Simulation summary

HfZrPbSiO₈ (I4̄m2, no. 119) by MACE-MPA-0+D3(BJ) (machine-learned potential) (remark: doubtful: the cell and its end members may not have kept one structure) → energy of mixing from Zr2PbSiO8 and Hf2PbSiO8 in the I-4m2 structure 0.537 meV/atom